| Crystal | Case | Method | Remark | Mixing energy relative to isostructural TiSe₂ and ZrSe₂ sheets [meV per atom] |
|---|---|---|---|---|
| Zr3TiSe8 | sheet | GFN1-xTB (tight binding) | doubtful: the cell and its end members may not have kept one structure | 16.24 |
| TiZr₂Se₆ | 2D sheet | r2SCAN | doubtful: the cell and its end members may not have kept one structure | 16.13 |